DFT results

BEEF-vdW on rescaled rev-vdW-DF2 geometries predicts that Ta in place of one Al atom 2.5 Å below the Al/Sc-terminated Al3Sc(111) surface (remark: the same calculation in rev-vdW-DF2 missed its lab check on pure metals) has a substitutional formation energy E_form (Ta supplied by solid tantalum, Al removed to solid aluminum) of 1.24 eV and a segregation energy relative to the equivalent site 4.9 Å below the surface (negative if this site is favored) of -0.14 eV.
BEEF-vdW on rescaled rev-vdW-DF2 geometries predicts that arsenic substituting for a single nickel atom 3.8 Å beneath the nickel-terminated (100) surface of delta-Ni2Si (shortest axis b, longest axis c, arsenic relaxes out of the lattice site) (remark: the same calculation in rev-vdW-DF2 missed its lab check on pure metals; the clean slab may be magnetic; a host atom moved far off its site) has a reaction energy for substituting As for Ni, consuming AsH3(g) and releasing 3/2 H2(g) and ferromagnetic Ni(s) of 1.26 eV.
BEEF-vdW on rescaled rev-vdW-DF2 geometries gives Cl substituting for one Ni atom 5.2 Å beneath the (100) surface of ferromagnetic Ni (remark: the same calculation in rev-vdW-DF2 missed its lab check on pure metals) a formation energy of substitutional Cl on the Ni site, with μ_Cl from gas-phase HCl − ½ H2 and μ_Ni from ferromagnetic bulk Ni of 3.04 eV.
rev-vdW-DF2 gives a single Ru-for-Ti substitution 4.6 Å deep in the Si/Ti-terminated C54-TiSi2(131) slab (indexed with a < b < c) (remark: this method missed its lab check on pure metals) a substitutional formation energy E_form (Ru supplied by solid ruthenium, Ti removed to solid titanium) of 0.37 eV.
rev-vdW-DF2 predicts that a single B_Si defect 0.4 Å beneath the Si-terminated TaSi2(10-12) surface (B does not stay on-site when relaxed) (remark: this method missed its lab check on pure metals) has an E_form(B_Si) with respect to BH3(g) − 3/2 H2(g) and solid Si of 0.00 eV and a segregation energy relative to the equivalent site 4.2 Å below the surface (negative if this site is favored) of -0.41 eV.
RPBE on rescaled rev-vdW-DF2 geometries gives a single Si antisite atom on the Co sublattice, 3.8 Å beneath the Si-terminated (111) surface of CoSi2 (remark: the same calculation in rev-vdW-DF2 missed its lab check on pure metals; the thin clean slab is slightly more stable with its upper planes slid) a formation energy of substitutional Si on the Co site, referenced to solid Si and ferromagnetic solid Co of 1.76 eV.
rev-vdW-DF2 predicts that substitutional Pt at a site 4.3 Å below the Rh(111) surface (remark: this method missed its lab check on pure metals) has a substitutional formation energy E_form (Pt supplied by solid platinum, Rh removed to solid rhodium) of -0.07 eV.
rev-vdW-DF2 predicts that the Ir_Ni defect 4.2 Å beneath the Al/Ni-terminated (110) surface of NiAl (remark: this method missed its lab check on pure metals) has a formation energy of substitutional Ir on the Ni site, referenced to solid Ir and ferromagnetic solid Ni of -0.38 eV.
BEEF-vdW on rescaled rev-vdW-DF2 geometries predicts that substitutional Ge at the Al site 5.5 Å below the Al-terminated γ-TiAl(110) surface (4-atom cell indexing) (remark: the same calculation in rev-vdW-DF2 missed its lab check on pure metals) has a substitutional formation energy E_form (Ge supplied by solid germanium, Al removed to solid aluminum) of -0.14 eV.
r²SCAN predicts that substitutional ruthenium on an hafnium site in a-Hf41Si11N48 (avg. over sites) (remark: not checked against measurements; a learned potential made the glass) has an energy of substitution with Ru and Hf chemical potentials taken from the bulk elements of 3.50 eV.
RPBE on r²SCAN geometries gives substitutional aluminum on an ruthenium site in a-Ru70Ta30 (avg. over sites) (remark: not checked against measurements; a learned potential made the glass) an energy of substitution with Al and Ru chemical potentials taken from the bulk elements of -0.77 eV.
RPBE on rescaled rev-vdW-DF2 geometries predicts that substitutional O at a site 4.2 Å below the Ru(0001) surface (O does not stay on-site when relaxed) (remark: the same calculation in rev-vdW-DF2 missed its lab check on pure metals) has a formation energy of substitutional O on the Ru site relative to H2O(g) − H2(g) and Ru(s) of 4.06 eV.